According to r2SCAN+rVV10, K3Bi5Cu2S10 [Pnnm] has an electron effective mass along [001] of 0.17 mₑ, a me* along b of 23 mₑ and a conduction-band effective mass along a of 34 mₑ.

According to DFT (r2SCAN), LaMg7Zn5 [Imm2] has an average Bader charge of La of 1.03 e and an average Bader charge of Zn of -1.78 e.

At the DFT (r2SCAN) level, Ti2Cr [Cmcm] shows a shortest Ti–Cr distance of 2.76 angstrom and a first-neighbor distance r(Ti–Ti) of 2.76 angstrom.

At the DFT (r2SCAN) level, Ca3ScSn12 [P4/mmm] shows a real dielectric function ε1(633 nm) of -28 and an imaginary part of the dielectric function at 633 nm of 23.

According to DFT (r2SCAN), Sr2Ir2InSn3 [Cm] has a shortest Ir–Sn distance of 2.72 angstrom, a shortest Ir–In distance of 2.78 angstrom and a shortest Sr–Ir distance of 3.17 angstrom.

At the DFT (r2SCAN) level, TaCoP [Pnma] shows a mean Bader basin volume V_Bader of Ta of 12.8 Å³, a mean Bader basin volume V_Bader of Co of 10.4 Å³ and a mean Bader basin volume V_Bader of P of 14.4 Å³.

At the r2SCAN+rVV10 shifted to the HSE06 gap level, BaOs2O8 [C2/m] shows a theoretical absorption onset energy minus bandgap of 0.15 eV, a direct absorption onset at α = 10 μm⁻¹ of 2.40 eV, an α_dir(589 nm) of 3.5 per μm and a limiting efficiency of a 0.5-micrometre-thick solar cell based on the direct absorption spectrum of 21.9 %.

According to DFT (r2SCAN), LaAg2Zn [Fm-3m] has a volume of 22 Å3/atom.

According to DFT (r2SCAN), PdAu5Ga4 [C2/m] has a bare plasma frequency ωpl of 5.74 eV, an rms Fermi velocity ⟨v_F²⟩^(1/2) of 7.89 ×10⁵ m/s, an electrical resistivity times electron MFP of 12.8 ×10⁻¹⁶ Ω m², a ħω_p,min of 5.14 eV, a plasma frequency along the direction where it is highest of 6.16 eV and a ρ0λ along the best axis of 11.5 ×10⁻¹⁶ Ω m².

At the DFT (r2SCAN) level, CsAtF2 [R-3m] shows a 5p-projected electron count per Cs site in the occupied bands of 6.0, a Cs 5p-band center vs. VBM (occupied states) of -6.91 eV, a 6p-projected electron count per At site in the occupied bands of 4.4, an At 6p-band center vs. VBM (occupied states) of -1.11 eV, a 2p-projected electron count per F site in the occupied bands of 5.6 and a F 2p-band center vs. VBM (occupied states) of -3.63 eV.

According to DFT (r2SCAN), SrAgGa2Al [I-4m2] has an Im ε_inter at ħω = 0.5 eV of 31, an Im ε_inter at ħω = 0.75 eV of 27, an Im ε_inter at ħω = 1 eV of 17, an Im ε_inter at ħω = 1.25 eV of 12, an Im ε_inter at ħω = 1.5 eV of 11 and an Im ε_inter at ħω = 2 eV of 18.

At the r2SCAN+rVV10 shifted to the HSE06 gap level, C26H26Cd2N4O10 [P-1] shows a n∞ of 1.73, an ε∞ of 2.99, a refractive index n (λ = 589 nm) of 1.77, a birefringence in the long-wavelength limit of 0.238, a birefringence at a wavelength of 589 nm of 0.264 and an Abbe no. of 27.

At the DFT (r2SCAN) level, Ni5Ga2Sb [I4/mmm] shows a colour parameter L* of 78, a CIELAB a* (+ red, − green) of 1, a colour coordinate b* of 12 and a CIELAB chroma C* of 12.

At the hybrid DFT (HSE06) level, LiCe3S4 [Pm-3m] shows a theoretical electronic band gap of 0.0 eV.

According to DFT (r2SCAN), BaHg2(BO3)2 [P-1] has a theoretical smallest direct gap including spin–orbit coupling (SOC) of 2.46 eV.

At the r2SCAN+U level, Pb2Mn3(HPO4)2(PO4)2 [P21/c] shows an electron effective mass at 10° from c* of 1.4 mₑ, a me* along b of 2.0 mₑ and an effective electron mass at 10° to the a direction of 3.1 mₑ.